DFT results

formula & space group & case & functional & remark & result \\
\hline
amorphous Ga₂O₃ & - & Ga atom (bonded to 4 O; 3.57 Å from the defect) at an O vacancy (charge +2; the missing O was bonded to 3 Ga; nearest metals Ga at 2.2 Å, Ga at 2.5 Å, Ga at 2.5 Å, Ga at 3.0 Å and Ga at 3.6 Å) & r²SCAN & not checked against measurements; a learned potential made the glass; without the cell's charged background, about 0.2 eV higher per unit of positive charge; with the core hole its sign may differ & initial-state ΔBE(Ga 1s) vs. the Ga mean in the defect-free film -0.14 eV; initial-state Ga 1s core-level shift (CLS) from the same atom's binding energy in the pristine structure -0.30 eV \\
decomposition of CHCHNH₂* into CHCHNH* and H* over Ni/Si-terminated NiSi(010) (lattice constants ordered b < a < c) & - & - & rev-vdW-DF2 & not checked against measurements & surface reaction energy ΔE, each adsorbate in its own cell -0.48 eV \\
an Al vacancy near the interface of pseudomorphic Al0.25Ga0.75N on GaN(0001) & - & 6.1 Å into the Al0.25Ga0.75N from interface 2, the N face, (000-1), of GaN against Al0.25Ga0.75N, at a site bonded to 4 N & HSE & one site in one model; the defect moves or rebonds away from this site; this method missed its lab check; includes rebonding & ΔQ (+3/0) 11.5 amu^½ Å \\
wurtzite-structure ZnO with 4.17% cation-site occupancy by aluminum and 2.08% charge-compensating metal-site vacancies & - & no applied stress, one SQS realization with cell contents Zn₄₅Al₂O₄₈ & r2SCAN+rVV10 & not checked against measurements & stiffened longitudinal acoustic velocity along c 6.43 km s⁻¹ \\
clean Ge(100)-p(2×2) surface with asymmetric dimers & - & C atom (bonded to 2 F and C, and to Ge of the surface; C-F 1.37 Å, C-C 1.50 Å, C-surface Ge 2.05 Å) of intact adsorbed hexafluorobutadiene, θ = 0.78 nm⁻² & r2SCAN on r2SCAN+rVV10 geometries & - & ground-state Bader charge of C 0.97 e; final-state partial charge on C from Bader analysis, including the charge of the core hole 0.18 e; core-hole-induced increase in the adsorbate's Bader electron count (overestimates CT) 0.50 \\
Si-N cleavage reaction in silicon nitride wet etching by aqueous HF₂⁻ (model cluster Si(OH)₃-NHSiH₃) & - & associative attack at 1 molar etchant, with 6 more water molecules included explicitly & ωB97M-V/C-PCM//B3LYP-D4 & this method missed its lab check; ωB97M-V's Si-N barriers are far below those from measured etch rates & largest free energy barrier at 25 °C measured from the reactants or any preceding minimum 59.6 kJ mol⁻¹; log₁₀(k_TST/s⁻¹) per bond (25 °C, [etchant] = 1 M) 2.4 \\
Ta & Im-3m & randomly placed Ga atoms on Ta sites, 12.0 per 100 lattice sites, atoms at rest, averaged over directions & LDA + Kubo-Greenwood on PBEsol geometries & - & residual electrical resistivity 60.3 μΩ cm; specific residual resistivity of the defects ρ0/c 5.0 μΩ cm per % of sites \\
h-boron nitride & P6₃/mmc, hexagonal & N–Be defect pair (N_B–Be_B), at the measured lattice, charge 0, spin 1/2, about Cs symmetry, nucleus: B with 3 N at 1.43 to 1.48 Å, 2.47 Å from the atom with the most spin & HSE & - & e²qQ/h for ¹¹B 3.44 MHz; η 0.36; N↑ − N↓ in the atom's Voronoi cell 0.009 electrons; net p-electron spin within the atom's projector augmented-wave sphere 0.001 electrons \\
monoclinic zirconium dioxide & - & O–Hf defect pair (Oᵢ–Hf_Zr), charge +2, atom: O with 2 O at 1.47 to 1.50 Å and 2 Zr at 2.29 to 2.60 Å, part of the defect & PBEsol ΔSCF on r2SCAN geometries & such values missed their lab check; less sure, as charge may have moved towards the hole & O 1s core-level binding energy shift relative to the average over O sites in the perfect crystal 5.32 eV \\
Cl_O defect in a-Ga-Zn-O (Ga/Zn = 5/1) & - & - & DD-PBE0 & a learned potential made the glass; not checked against measurements; the sites that gave a value needn't be typical & σ(ΔE_rxn) over sites for filling V_O from ½Cl₂ (q = +2 → +1, EF = EC) 0.76 eV \\
GaN (gallium nitride) & - & Be–Al defect pair (Be_Ga–Al_Ga), charge -1, atom: N with 1 Be at 1.85 Å, 1 Al at 1.88 Å and 2 Ga at 1.93 Å, 1.9 Å from the defect & HSE06 ΔSCF on r2SCAN geometries & such values missed their lab check & N 1s BE shift vs. pristine crystal -0.96 eV \\
amorphous In-Ga-Zn oxide (In:Ga:Zn = 2:1:3) & - & H atom (of a hydroxyl; nearest O at 0.996 and 1.63 Å; its O has Ga at 1.87 Å (which has 4 O), In at 2.17 Å (5 O)) at an O vacancy holding two H (charge +2; as one H on metal and a hydroxyl; the missing O was bonded to 1 Ga and 3 Zn; nearest metals Zn at 1.9 Å, Zn at 2.0 Å, Zn at 2.3 Å, Ga at 3.1 Å and Zn at 3.4 Å) & LAK on r2SCAN geometries & such values missed their lab check, which had only other elements; a learned potential made the glass & ²H NMR quadrupolar coupling parameter C_Q 0.198 MHz; quadrupole asymmetry parameter η 0.08 \\
antipolar Pbca phase of HfO₂ with 6.25% cation-site Al and 3.12% anion-site H substitution & - & no applied stress, one SQS realization with cell contents Hf₃₀Al₂O₆₂H₂ & r2SCAN+rVV10 & - & effective number of nearest neighbors of Al 5.8; average bond distance of Al to its bonded neighbors 1.968 Å; effective number of nearest neighbors of Hf 6.8; average bond distance of Hf to its bonded neighbors 2.126 Å; effective number of nearest neighbors of H 3.0; average bond distance of H to its bonded neighbors 2.082 Å \\
8-formula-unit perovskite BaZrO₃ cell containing 1 Ca in place of Zr and 1 vacant O site & - & unstressed, most stable arrangement identified, Pm space group & r2SCAN+rVV10 & not checked against measurements & O contribution to the valence band maximum 0.93; relative contribution of O orbitals to the CB edge 0.32; relative contribution of Zr orbitals to the CB edge 0.24; relative contribution of Ba orbitals to the CB edge 0.23; relative contribution of Ca orbitals to the CB edge 0.21 \\
amorphous 1:4:1 indium-gallium-zinc oxide & - & Zn atom (neighbours O at 1.92, 1.92 and 1.93 Å; H at 1.67 Å; nearest metal Zn at 2.62 Å; 1.67 Å from the defect) at an O vacancy holding two H (charge +2; as one H on metal and a hydroxyl; the missing O was bonded to 1 In, 1 Ga and 2 Zn; nearest metals Zn at 1.9 Å, Zn at 2.0 Å, Ga at 2.2 Å, In at 2.4 Å and Ga at 3.5 Å) & LAK on r2SCAN geometries & such values missed their lab check; a learned potential made the glass; the structure isn't a minimum in HSE06 & electric quadrupole interaction constant C_Q(⁶⁷Zn) 10.2 MHz; quadrupole asymmetry parameter η 0.70 \\
a-Si₃N₄ surface (4.3 NH₂ nm⁻², 4.3 NH nm⁻²) & - & band of the antisymmetric N-H stretch of hydrogen-bonded NH2 bonded to Si (one mode per cell) at the reacting site after the step N-H* + Hf(NMe2)4 → N-Hf(NMe2)3* + HNMe2, cell covering 1.2 square nanometres & r2SCAN+rVV10 & such values missed their lab check in r2SCAN+rVV10; one small patch, and a learned potential made the glass; the product may have lower forms & harmonic vibrational frequency 3632 cm^-1; harmonic wavenumber after deuteration (H → D) 2681 cm^-1 \\
clean MgO(100) surface & - & ordered monolayer of the carboxylic acid C5H10O2 (R-COOH → RCOO* + H*, R = butyl, H* on a surface anion), areal density 4.55 nm⁻², 2-molecule supercell & rev-vdW-DF2 & this kind of calculation missed its lab check & adlayer thickness from the outermost atom of the uncoated surface to that of the adsorbates, disregarding hydrogen 6.7 Å \\
zinc-blende ZnSe & F-43m & As on Zn's site, charge +1, no free-carrier scattering, 1e20 defects/cm³ & PBEsol (partly with r2SCAN force constants) + T-matrix and Boltzmann transport & the same calculation in r2SCAN missed its lab check on dopants that give free carriers; the defect's scattering is probably a little low; from a small supercell, whose images affect the defect strongly & average inverse phonon lifetime due to defects at 0.5 THz 0.36 ns⁻¹; average inverse phonon lifetime due to defects at 1 THz 13 ns⁻¹; average inverse phonon lifetime due to defects at 1.5 THz 100 ns⁻¹; average inverse phonon lifetime due to defects at 2 THz 41 ns⁻¹; average inverse phonon lifetime due to defects at 3 THz 13 ns⁻¹ \\
tetragonal STO & - & H at an interstitial site, charge +1, C1 but nearly C2v symmetry, local vibrational mode: the 2nd highest of 2, a bend or wag of H across its bond to O & r²SCAN & the perfect host has unstable modes in r2SCAN & fractional contribution of the defect's hydrogen atom to the kinetic energy of the mode 0.97; angle between the c axis and the displacement of the defect H atom 3 deg \\
the aqueous cleavage of the Si-Si bond of Si(OH)3-Si(SiH3)(GeH3)2 (a cluster model of SiGe) by water & - & 3 further explicit waters, in pure water, associative path & PBE0-D3(BJ)/SMD//B3LYP-D4 & this method missed its lab check & largest free energy barrier at 25 °C measured from the reactants or any preceding minimum 78.0 kJ mol⁻¹; log10(k_Eyring/s⁻¹) per bond at 25 °C in pure water -0.9 \\
polar Pca2₁ phase of Hf₀.₅Zr₀.₅O₂ with 9.38 cat.% Sc and 9.38 cat.% P & - & zero external stress, one Hf₁₃Zr₁₃Sc₃P₃O₆₄ SQS supercell, one domain, index 1 for the long axis and 3 for the polar axis, pointing along P relative to fluorite & r2SCAN+rVV10 & not checked against measurements & elastic constant C11 290 GPa; elastic constant C22 320 GPa; elastic constant C33 335 GPa; elastic constant C23 143 GPa; elastic constant C13 102 GPa; elastic constant C12 122 GPa \\
aqueous OH⁻ attack breaking the Ge-O bond of Ge(SiH₃)₃-OH (SiGe cluster model) & - & associative attack at 1 molar etchant, with 3 more water molecules included explicitly & ωB97M-V/SMD//B3LYP-D4 & this method missed its lab check & gas-phase electronic energy component of the Gibbs free energy of activation at 25 °C -85.6 kJ mol⁻¹; implicit solvation term in ΔG‡ (25 °C) 55.3 kJ mol⁻¹; zero-point correction to the Gibbs free energy barrier at 25 °C 2.7 kJ mol⁻¹; thermal enthalpy component of the free energy barrier at 25 °C -2.3 kJ mol⁻¹; -TΔS term in the Gibbs free energy barrier at 25 °C 58.8 kJ mol⁻¹ \\
interstitially incorporated Ir in amorphous TiSi₂O₆ & - & charge state -1, EF at midgap, averaged over the lowest-energy site of each cell & DD-PBE0 on r2SCAN geometries & not checked against measurements; a learned potential made the glass; the glass settled further in some cells & solution energy (atomic Ir reference) -1.06 eV \\
vacuum-separated ZrO₂ (001) slab containing 6 cation planes and constructed from the non-centrosymmetric orthorhombic structure (space group Pca2_1) & - & polar axis along c, 1×2 supercell (53 Å²) with 2 OH⁻ adsorbed on the positive surface and 2 H⁺ on the negative surface, 2 Lu substituting for Zr and 1 oxygen vacancy, dopants in the outermost cation layer of the positive polar surface & r2SCAN+rVV10 & not checked against measurements & average effective coordination number (ECN) of lutetium atoms 5.7; mean Lu–ligand bond length 2.203 Å; average net Bader charge per Lu atom 2.13 e; shortest interatomic distance d(Lu–Lu) 3.64 Å; distance from the O vacancy to the nearest Lu atom 2.36 Å; average change in bond vectors far from the dopants 0.02 Å \\